Compound  System  Method  Remark  Result
aluminium nitride (AlN)  Ti–Zn complex (Ti_Al–Zn_Al), charge -1, spin 1/2, about Cs symmetry, nucleus: N with 2 Al at 1.84 Å, 1 Ti at 1.90 Å and 1 Zn at 2.05 Å, 1.9 Å from the atom with the most spin  DFT-HSE06  -  isotropic ¹⁴N hyperfine coupling a -3.64 MHz; axial ¹⁴N hyperfine coupling b (A∥ = a + 2b) -0.42 MHz; quadrupole coupling eQVzz/h of ¹⁴N -1.23 MHz; field-gradient asymmetry η 0.84; net spin on the atom (in its Voronoi cell) -0.009 electrons; net s spin on the atom (in its PAW sphere) -0.002 electrons
gallium mononitride (GaN)  B–F complex (B_Ga–F_N), charge +1, spin 1/2, about C1 symmetry, nucleus: N with 4 Ga at 1.94 to 1.96 Å, 1.96 Å from the atom with the most spin  r2SCAN on HSE06 geometries  this charge is never the stable one; in a test radical the isotropic part was over 25% off the all-electron value  isotropic ¹⁴N hyperfine coupling a 25.5 MHz; axial ¹⁴N hyperfine coupling b (A∥ = a + 2b) 2.25 MHz